DFT results

According to LDA, fluorite-type PtAl2 has an electronic DOS in a window of about ±0.4 eV centered on the Fermi energy of 0.387 states/eV per atom.
According to PBEsol, Hg incorporated on the Ga sublattice in D03 Fe3Ga (1 in 8) has an electronic DOS in a window of about ±0.4 eV centered on the Fermi energy of 0.992 states/eV per atom, a spin polarization P close to the Fermi level of -29.05 %, a net spin magnetisation per cell of 48.24 Bohr magnetons and a maximum atom-resolved spin moment of 2.455 Bohr magnetons.
According to HISS, Cl incorporated on the C sublattice (next to 6 Zr) in Zr5TiC6 (P-1) (1 in 18) has an electronic DOS in a window of about ±0.4 eV centered on the Fermi energy of 0.122 states/eV per atom.
According to PBEsol, Zn substituting for Ti in B11 TiAu (P4/nmm) (1 in 16) has an electronic DOS in a window of about ±0.4 eV centered on the Fermi energy of 0.674 states/eV per atom.
At the r2SCAN level, Mg3Ta2TiOs6 (Cmmm) shows an electronic DOS in a window of about ±0.4 eV centered on the Fermi energy of 0.707 states/eV per atom, an arithmetic mean of the Voigt and Reuss shear moduli of 99.05 GPa, an E_VRH of 255.8 GPa, a formation energy referenced to the P4/mmm phases of MgTaOs2 and MgTiOs2 of -4.102 meV/atom, a νH of 0.291 and a longitudinal sound speed in the polycrystalline material of 4.774 km s⁻¹.
According to LDA, YSc5C2 (C2/m) has an electronic DOS in a window of about ±0.4 eV centered on the Fermi energy of 1.141 states/eV per atom.
At the optPBE-vdW level, Hf incorporated on the Zr sublattice (site 3 of 7) in Zr7TaC4N4 (Pm) (1 in 21) shows an electronic DOS in a window of about ±0.4 eV centered on the Fermi energy of 0.316 states/eV per atom.
According to r2SCAN, As incorporated on the Se sublattice (next to 4 Cu) in ordered Cu2Te0.5Se2.5 (Pmmn) (1 in 20) has an electronic DOS in a window of about ±0.4 eV centered on the Fermi energy of 0.556 states/eV per atom.
According to r2SCAN, ordered Ag3Si0.5Ge0.5Te4 (Pm) has an electronic DOS in a window of about ±0.4 eV centered on the Fermi energy of 0.507 states/eV per atom and a formation energy referenced to the Pmn21 phases of Ag3SiTe4 and Ag3GeTe4 of 0.246 meV/atom.
According to PBEsol, Pt2AgIrCu4Al12 (Cm) has an electronic DOS in a window of about ±0.4 eV centered on the Fermi energy of 0.201 states/eV per atom and a formation energy referenced to the P3m1 phases of PtAgCu2Al6 and PtIrCu2Al6 of -7.795 meV/atom.
According to N12, Ni incorporated on the Mn sublattice in MnB (I4_1/amd) (1 in 16) has an electronic DOS in a window of about ±0.4 eV centered on the Fermi energy of 0.713 states/eV per atom, a spin polarization P close to the Fermi level of 20.69 %, a net spin magnetisation per cell of 24.94 Bohr magnetons and a maximum atom-resolved spin moment of 1.795 Bohr magnetons.
According to r2SCAN+SOC, a neutral Ar interstitial in Sr2Ag3GaAl4 (P-4m2) (30-atom cell) has an electronic DOS in a window of about ±0.4 eV centered on the Fermi energy of 0.387 states/eV per atom.
According to TM, TiAgCuGa (F-43m) has an electronic DOS in a window of about ±0.4 eV centered on the Fermi energy of 0.542 states/eV per atom.
According to mBEEF, TiNb2As (P1) has an electronic DOS in a window of about ±0.4 eV centered on the Fermi energy of 0.774 states/eV per atom.
At the r2SCAN level, Si substituting for Mo in cubic perovskite BaMoO3 (Pm-3m) (1 in 8) shows an electronic DOS in a window of about ±0.4 eV centered on the Fermi energy of 0.362 states/eV per atom.
According to r2SCAN-L, Ra2VNbO6 (Fm-3m) (remark: not the ground state) has an electronic DOS in a window of about ±0.4 eV centered on the Fermi energy of 0.289 states/eV per atom, a spin polarization P close to the Fermi level of 94.72 % and a maximum atom-resolved spin moment of 1.669 Bohr magnetons.
At the PBEsol level, Pt incorporated on the Co sublattice in cubic Laves phase TiCo2 (1 in 16) shows an electronic DOS in a window of about ±0.4 eV centered on the Fermi energy of 1.403 states/eV per atom.
At the PBEsol level, Sc4BBi2 (I4/mmm) shows an electronic DOS in a window of about ±0.4 eV centered on the Fermi energy of 0.619 states/eV per atom.
At the SCAN+rVV10 level, Ru2Al3 (I4/mmm) shows an electronic DOS in a window of about ±0.4 eV centered on the Fermi energy of 0.280 states/eV per atom.
According to r2SCAN, a neutral Mo-on-Hf antisite defect in ScHfMo4 (F-43m) (24-atom cell) has an electronic DOS in a window of about ±0.4 eV centered on the Fermi energy of 0.659 states/eV per atom.
According to r2SCAN+SOC, a neutral Si vacancy (site 6 of 7) in ordered Si3.5Ge1.5C2 (P1) (28-atom cell) (remark: doubtful: the cell, or its vacuum, may be too small for this result) has an electronic DOS in a window of about ±0.4 eV centered on the Fermi energy of 0.179 states/eV per atom.
At the HSE06 level, Rh3Sn (Pm-3m) shows an electronic DOS in a window of about ±0.4 eV centered on the Fermi energy of 0.570 states/eV per atom.
According to PBEsol, Co3Al (I4/mmm) (remark: doubtful) has an electronic DOS in a window of about ±0.4 eV centered on the Fermi energy of 1.174 states/eV per atom.
According to optPBE-vdW, Nb3Rh (Fm-3m) has an electronic DOS in a window of about ±0.4 eV centered on the Fermi energy of 0.773 states/eV per atom.
According to r2SCAN, Cr2GaC MAX phase (P63/mmc) has an electronic DOS in a window of about ±0.4 eV centered on the Fermi energy of 0.820 states/eV per atom.
At the HSE06 level, O substituting for C (next to 3 Ta and 3 Zr) in Zr2Ta2WC5 (C2/m) (1 in 15) shows an electronic DOS in a window of about ±0.4 eV centered on the Fermi energy of 0.219 states/eV per atom.
According to r2SCAN, I incorporated on the Te sublattice in Ag2ZnGeTe4 (I-42m) (1 in 16) has an electronic DOS in a window of about ±0.4 eV centered on the Fermi energy of 0.183 states/eV per atom.
According to OFR2, Rh5PdSe8 (F222) has an electronic DOS in a window of about ±0.4 eV centered on the Fermi energy of 0.535 states/eV per atom.
According to r2SCAN, GaAl5 (P-6m2) has an electronic DOS in a window of about ±0.4 eV centered on the Fermi energy of 0.351 states/eV per atom.
According to optPBE-vdW, Ta substituting for Nb in NbRh4Al5 (P4/mmm) (1 in 4) has an electronic DOS in a window of about ±0.4 eV centered on the Fermi energy of 0.355 states/eV per atom.
According to vdW-DF3-opt1, a neutral Zr vacancy (3-fold site) in Zr4C3P (R-3m) (32-atom cell) has an electronic DOS in a window of about ±0.4 eV centered on the Fermi energy of 0.278 states/eV per atom.
At the r2SCAN level, Sb incorporated on the Sn sublattice (8-fold site) in Ni6Cu4Sn3Bi (Cm) (1 in 9) (remark: doubtful: the cells may differ in a second way, such as a distortion that only some of them made, so their differences needn't come from the stated change) shows an electronic DOS in a window of about ±0.4 eV centered on the Fermi energy of 0.537 states/eV per atom.